Compound & Symmetry & System & Functional & Result \\
\hline
BaSr2ZnSi2O8 & P-3m1 & - & CAM-B3LYP & calculated smallest direct gap 9.726 eV; Voigt–Reuss–Hill shear modulus 52.69 GPa; Hill-averaged Young's modulus 136.7 GPa; elastic stiffness c11 180.0 GPa; elastic stiffness c12 87.58 GPa; elastic stiffness c13 55.76 GPa \\
intermetallic Ta5Fe & P4/mmm & (100) biaxial strain, ε = +1.2% & mBEEF & electronic DOS in a window of about ±0.2 eV centered on the Fermi energy 0.908 states/eV per atom; spin polarisation near the Fermi level 6.75 %; largest local magnetic moment (spin contribution) 1.653 μ_B \\
indium gallium sulfide (InGaS3) & Cmc2_1 & - & r²SCAN+D3(BJ) & lowest optical-branch frequency at the BZ center (negative for an imaginary mode) 42.92 1/cm \\
indium selenide (InSe) & R-3m & - & PET-OMAD-S+D3(BJ) (machine-learned potential) & lowest optical-branch frequency at the BZ center (negative for an imaginary mode) 25.07 1/cm \\